Computed values

Calculations on a 2D form of NbWSe4 (ε_biax = +1.5% in plane) with r2SCAN yield a work function of 5.5 eV.
Calculations on a 2D form of WPtSe4 with PBEsol yield a work function of 4.9 eV.
Calculations on a sheet of TaAsCl (+3.2% uniaxial strain along a shortest lattice vector, other dimensions held) with AM05 (remark: doubtful) yield a work function of 5.1 eV.
With r2SCAN, we obtain for a 2D form of WReS4 a work function of 4.3 eV.
With PW91, we obtain for a 2D form of Nb2SeTe3 (ε_xx = +1.6%, other strain components zero, x ∥ shortest lattice vector) a work function of 5.2 eV.
Calculations on a sheet of Mo2S3Se (on the lattice of Ge2S3Se) with PBEsol (remark: doubtful) yield a work function of 5.7 eV.
Calculations on a 2D form of HfZrSe10 (ε_biax = +1% in plane) with vdW-DF-cx yield a work function of 5.2 eV.
Calculations on a 2D form of PbSnSe3 with PBE (remark: doubtful) yield a work function of 5.7 eV.